crystal & system & functional & remark & result \\
\hline
Si2N2O on Si(001) & Si atom (bonded to 3 N at 1.68 to 1.78 Å and 1 Si at 2.30 Å; 0.8 Å into the amorphous Si2N2O from the interface) in a stack & PBEsol ΔSCF on HSE06 geometries & atoms' shifts narrowly missed their lab check; one small model of the interface; the frozen core made Si's shifts 12% too large in test molecules; includes this model's interface dipole & Si 2p core-level shift with respect to the mean binding energy in the silicon interior 1.26 eV; ΔEB(Si 2p, initial state) relative to the Si interior mean 0.43 eV; final-state contribution to the Si 2p core-level shift relative to the mean line inside the silicon 0.83 eV \\
reaction HMe-amd* → Me-amd* + H* on Al/Co-terminated CoAl(110) & HMe-amd: N,N'-dimethylacetamidine, Me-amd: N,N'-dimethylacetamidinate & harmonic transition-state theory on r2SCAN+rVV10//rev-vdW-DF2 & the same calculation in rev-vdW-DF2 missed its lab check on barriers; the slab's lower magnetic state isn't used & log10 of the forward rate coefficient in s⁻¹ at 200 °C 7.8; log10 of the forward rate coefficient in s⁻¹ at 300 °C 8.9; log10 of the forward rate coefficient in s⁻¹ at 400 °C 9.7; log10 of the reverse rate constant in s⁻¹ at 300 °C, per site at unit coverages 0.7; log10 of the fraction of gas-phase collisions with the surface that lead to reaction at 300 °C 0.0 \\
elementary step CH₃CH₂CH₂N(CH₃)CH₃* + * → CH₃CHCH₂N(CH₃)CH₃* + H* on θ-CuAl₂(001) with Al termination & - & RPBE//rev-vdW-DF2 & - & barrier height from the adsorbed reactant to the transition state 1.50 eV; transition-state level on the energy profile, with the gas-phase reactant as zero 1.43 eV \\
a-HfO₂ with a surface OH coverage of 6.7 per nm² & reaction O-H* + HfCp2Me2 → O-Hf(C5H5)Me2* + CpH (HfCp2Me2 = bis(cyclopentadienyl)dimethylhafnium) at a full inhibitor layer of (dimethylamino)trimethylsilane (bound by SiMe3(NMe2) + H* → SiC3H9* + C2H7N; 2.5 per nm²), 1.19 nm² periodic slab model & rev-vdW-DF2//r2SCAN+rVV10 & not checked against measurements; one patch of a glass that a learned potential made & reaction energy from the separated reactants to the adsorbed products 0.85 eV; overall reaction energy, separated reactants to separated products 1.12 eV \\
dissociation step *CHCCCH₂CHCO → *CHCH₂CCCH + *CO on the (211) facet of Rh & - & optB88-vdW//rev-vdW-DF2 & the same calculation in rev-vdW-DF2 missed its lab check & barrier height from the adsorbed reactant to the transition state 0.45 eV \\
a free-standing (110) film of 8 cation layers cut from monoclinic (P21/c) ZrO2 & 2×1 cell, bare & r2SCAN+rVV10 & not checked against measurements & interlayer spacing between cation layers 1 and 2 (numbered from the surface, averaged over both faces) 1.269 Å; interlayer spacing between cation layers 2 and 3 (numbered from the surface, averaged over both faces) 2.278 Å; interlayer spacing between cation layers 3 and 4 (numbered from the surface, averaged over both faces) 1.438 Å; interlayer spacing between cation layers 4 and 5 (numbered from the surface, averaged over both faces) 2.187 Å \\
amorphous In-Ga-Zn oxide (In:Ga:Zn = 1:2:1) & In atom (bonded to 6 O at 2.05 to 2.39 Å), defect-free, quenched sample 3 & r2SCAN with semicore states & such values missed their lab check, which had only other elements; a learned potential made the glass & indium-115 quadrupolar coupling C_Q -295 MHz \\
[Pd(NH₃)₄]²⁺(aq) & square-planar geometry, singlet state & ωB97M-V/SMD//B3LYP-D4 with no outer waters & - & Pd-NH3 bond order (Wiberg) 0.38 \\